Calculated properties

Al7N3As3Sb [Imm2] / LDA (remark: doubtful: it includes the strain energy of another functional's geometry) / energy of formation: -0.70 eV/atom
TiMoFe2As4 [Pm] / PET-OMat-S (machine-learned potential) / energy of formation: -0.32 eV/atom
CaMgCu2Sb2 [P-3m1] / MACE-MPA-0 (machine-learned potential) / energy of formation: -0.44 eV/atom
NiAg4 [Immm] / r2SCAN / energy of formation: 0.17 eV/atom
Sr2PtPd3Ga4 [P-4m2] / r2SCAN / energy of formation: -0.80 eV/atom
Sr4Cr2C [I4_1/amd] / SevenNet-l3i5 (machine-learned potential) (remark: not the ground state) / energy of formation: 0.67 eV/atom
Sn2BiSbSe5 [Cmc2_1] / PET-OMat-S (machine-learned potential) / energy of formation: -0.29 eV/atom
Al3PAs2 [P-3m1] / HSE06 / energy of formation: -0.31 eV/atom
Ni5Al6 [Immm] / BEEF-vdW / energy of formation: -0.62 eV/atom
TlSe-type InGaSe2 [I4/mcm], started as I4cm / LDA (remark: doubtful: it includes the strain energy of another functional's geometry) / energy of formation: -0.48 eV/atom
Hf3Zr3GeSi2 [P-62m] / PBEsol / energy of formation: -0.69 eV/atom
SrHfPb2O6 [F-43m] / r2SCAN+rVV10 / energy of formation: -2.34 eV/atom
TiTa2CrN4 [R3m] / PBEsol / energy of formation: -1.14 eV/atom
Hf5Al4 [P63/mcm] / PBEsol / energy of formation: -0.33 eV/atom
CaBi4O6Br2 [I4/mmm] / SevenNet-0 (machine-learned potential) (remark: doubtful: it includes the strain energy of another functional's geometry) / energy of formation: -1.48 eV/atom
Cr2O [Pbcn] / OFR2 / energy of formation: -0.57 eV/atom
HgF [Fm-3m] / RPA@r2SCAN / energy of formation: -0.74 eV/atom; vs experimental value: Hg2F2 (tetragonal, I4/mmm): formation enthalpy -492 kJ/mol (298 K)
BaSrCl4 [P4/mmm] / r2SCAN / energy of formation: -2.88 eV/atom
TaNbCo4 [P-3m1] / HSE06 (remark: doubtful) / energy of formation: -0.10 eV/atom
TiCrAs [P-62m] / HSE06 (remark: doubtful: it includes the strain energy of another functional's geometry) / energy of formation: -0.38 eV/atom
Ga5AlP2Sb4 [C2] / PBEsol / energy of formation: -0.19 eV/atom
Al3S4 [Fd-3m] / r2SCAN / energy of formation: -1.08 eV/atom
Pt5Pd [P4/mmm] / PBEsol / energy of formation: -0.01 eV/atom
Mg3ZnSn2Si2O12 [P1] / r2SCAN / energy of formation: -2.48 eV/atom
WVTe4 [Cm] / HSE06 (remark: doubtful: it includes the strain energy of another functional's geometry) / energy of formation: -0.25 eV/atom
AgSbTe [Pnma] / LAK (remark: doubtful: it includes the strain energy of another functional's geometry) / energy of formation: -0.10 eV/atom
Ir4As4TeS3 [R3] / PBEsol / energy of formation: -0.54 eV/atom
V2SSe3 [Pmm2] / SOGGA (remark: doubtful: it includes the strain energy of another functional's geometry) / energy of formation: -0.75 eV/atom
Si3CO8 [C2] / vdW-DF2 / energy of formation: -2.34 eV/atom
RhNi3 [Pmmn] / MACE-MPA-0 (machine-learned potential) / energy of formation: 0.03 eV/atom
CaGeTe2 [Fd-3m] / PET-OMat-S (machine-learned potential) / energy of formation: -0.81 eV/atom
VNi2Si3 [Fmmm] / PBEsol / energy of formation: -0.35 eV/atom